| Compound | Space group | Case | Theory | Remark | Substitutional energy [eV] |
|---|---|---|---|---|---|
| KInTe2 | I4/mcm | Pb substituting for In, 1 in 8 | r2SCAN | doubtful: it includes the strain energy of another functional's geometry | 1.04 |
| cuprostibite (Cu2Sb) | - | gallium-on-antimony substitution (Ga_Sb), 1 in 8 | r2SCAN | - | 0.11 |
| rutile RuO2 | - | fluorine-on-oxygen substitution (F_O), 1 in 16 | r2SCAN | - | -0.73 |
| Ru3RhAl4 | Im-3m | platinum-on-rhodium substitution (Pt_Rh), 1 in 4 | LDA | - | -0.35 |
| SrAl4 | I4/mmm | zinc-on-aluminum substitution (Zn_Al) (4-fold site), 1 in 20 | PBEsol | - | -0.13 |
| Ti2CTe2 | I4/mmm | antimony-on-tellurium substitution (Sb_Te), 1 in 10 | rVV10 | - | 0.80 |
| SnGe2C3 | Cc | nitrogen-on-carbon substitution (N_C) (site 2 of 3), 1 in 18 | SevenNet-l3i5 (machine-learned potential) | - | -1.25 |
| W | Im-3m | Fe substituting for W, 1 in 32 | PET-OMat-S (machine-learned potential) | - | 1.05 |
| C15 ZrMo2 | Fd-3m | Mn substituting for Mo, 1 in 16 | SevenNet-0 (machine-learned potential) | - | 0.05 |
| Hg2ZnTe3 | C2 | indium-on-mercury substitution (In_Hg), 1 in 8 | r2SCAN | - | 0.23 |
| Si2CGe | P3m1 | arsenic-on-carbon substitution (As_C) (site 2 of 2), 1 in 8 | r2SCAN | - | -0.43 |
| orthorhombic SiS2 | - | arsenic-on-sulfur substitution (As_S), 1 in 24 | MACE-MPA-0+D3(BJ) (machine-learned potential) | - | 1.87 |
| K | Im-3m | Rb substituting for K, 1 in 32 | PBE+D3(BJ) | doubtful: it includes the strain energy of another functional's geometry | 0.01 |
| delta-Al3Ni2 | P-3m1 | gallium-on-aluminum substitution (Ga_Al) (11-fold site), 1 in 18 | PBE | - | 0.31 |
| Hf2TiN3 | P2/m | carbon-on-nitrogen substitution (C_N) (site 4 of 4), 1 in 12 | PBE | - | 1.22 |
| GaAlO3 | R-3 | mercury-on-gallium substitution (Hg_Ga), 1 in 8 | r2SCAN | - | 6.95 |